First-principles data

Crystal, Symmetry, Case, Functional, Remark, Result
AuIr5Cr2, I4/mmm, -, DFT-LDA, -, net spin moment 0.40 μB/atom
Fe2SrSiP, I4mm, keeping the CaFe2SiP lattice, HSE06 hybrid DFT, without LO-TO splitting, maximum zone-center phonon frequency (no LO-TO splitting) 467 cm-1
Pt6TiAl, P4/mmm, -, DFT (PBEsol), -, electronic DOS in a window of about ±0.2 eV centered on the Fermi energy 0.492 states/eV per atom; Voigt–Reuss–Hill shear modulus 112.9 GPa; polycrystalline Young's modulus (Hill) 295.9 GPa; elastic constant C11 380.0 GPa; elastic constant C12 198.3 GPa; elastic constant C13 200.9 GPa
CdCa3, Pm-3m, -, PBEsol+D3(BJ), -, electronic DOS in a window of about ±0.2 eV centered on the Fermi energy 1.289 states/eV per atom
Zn3HgSTe3, Amm2, -, HSE06 hybrid DFT, -, conduction-band effective mass 0.11 m₀
Sc3AlC, Cmmm, on the lattice of Sc3AlO, optB86b-vdW, -, theoretical band gap 0.00 eV
Sc3CoIn2, P4/mmm, -1.2% biaxial strain in the (110) plane, PET-OMat-S (machine-learned potential), without LO-TO splitting, maximum zone-center phonon frequency (no LO-TO splitting) 274 cm-1
InCdLiSe3, Cm, "biaxial ε_∥ = +1.2%, (001) plane", r2SCAN meta-GGA, -, ε(0) 9.2
Ga4TeS3, P3m1, -, PBEsol+D3(BJ), without LO-TO splitting, maximum zone-center phonon frequency (no LO-TO splitting) 352 cm-1
arsenic(III) sulfide, Pmn2_1, -, PET-MAD-S 1.6+D3(BJ) (machine-learned potential), -, lowest optical phonon frequency at Γ (imaginary shown as negative) 43.39 cm-1
HfZr2S3Se3, P3m1, on the lattice of TiZr2S3Se3, rVV10, -, lowest optical phonon frequency at Γ (imaginary shown as negative) 23.47 cm-1
cesium pentafluoroaluminate, P4/mmm, -, MS0, -, formation enthalpy -3.30 eV/atom
PdNb6Ta, I4/mmm, -, r2SCAN meta-GGA, -, resistivity ρ at 300 K 26.2 micro-ohm cm
monocalcium aluminate, P6_322, -, HSE06 hybrid DFT, without LO-TO splitting, maximum zone-center phonon frequency (no LO-TO splitting) 1086 cm-1
Zn3Cd3SeTe5, P3m1, pressurized to 1.5 GPa, Stillinger-Weber (force field), -, cell volume per atom 29.1 A^3/atom
Bi2Ca2RbCs, P4mm, -, DFT (PBEsol), -, elastic constant C33 26.51 GPa; elastic constant C44 5.90 GPa; isotropic Poisson ratio (VRH) 0.278; polycrystalline longitudinal sound velocity 2.507 km s⁻¹; transverse sound velocity v_t of the polycrystalline aggregate 1.390 km s⁻¹; Debye temperature derived from elastic moduli 131.8 K
Ni2HfLaGe2, P-3m1, -, HSE06 hybrid DFT, -, electronic DOS in a window of about ±0.2 eV centered on the Fermi energy 0.362 states/eV per atom
Cu3Ag2Ir, P2/m, -, r2SCAN meta-GGA, -, lowest optical phonon frequency at Γ (imaginary shown as negative) 57.23 cm-1
PdNi2Ge4, R-3m, +1.5% biaxial strain in the (0001) plane, PET-OMat-S (machine-learned potential), -, lowest optical phonon frequency at Γ (imaginary shown as negative) 73.13 cm-1
Sn2Be2PAs3, C2, "biaxial ε_∥ = +1.5%, (001) plane", PET-OMAD-S (machine-learned potential), -, cell volume per atom 21.7 A^3/atom
Ni2Al3, P63/mmc, on the lattice of Ni2Si3, MS2, -, theoretical band gap 0.00 eV
CuRu5, P-6m2, -, r2SCAN+rVV10, -, electronic DOS in a window of about ±0.2 eV centered on the Fermi energy 0.811 states/eV per atom
Pb2SrO2Br2, C2/m, -, rVV10, -, Voigt–Reuss–Hill shear modulus 11.59 GPa; polycrystalline Young's modulus (Hill) 30.44 GPa; isotropic Poisson ratio (VRH) 0.313
In2PSb, C2/m, -, r2SCAN meta-GGA, -, cell volume per atom 24.4 A^3/atom